Simulation summary

Formula, System, Theory, Remark, Result
monoclinic (P21/c) ZrO2 with Fe on 18.8% of the cation sites and compensating vacancies on 4.69% of the O sites, "stress-free, one quasi-random Zr26Fe6O61 cell", r2SCAN+rVV10, an electronic state is unsure, average AIM (Bader) charge of Fe 1.86 e; average AIM (Bader) charge of Zr 2.67 e; average AIM (Bader) charge of O -1.32 e
nonpolar orthorhombic Pbcn polymorph of HfO2 at an Fe cation fraction of 12.5% and a compensating O-vacancy site fraction of 3.12%, "zero pressure, one Hf28Fe4O62 SQS", r2SCAN+rVV10, -, average AIM (Bader) charge of Fe 1.86 e; average AIM (Bader) charge of Hf 2.73 e; average AIM (Bader) charge of O -1.35 e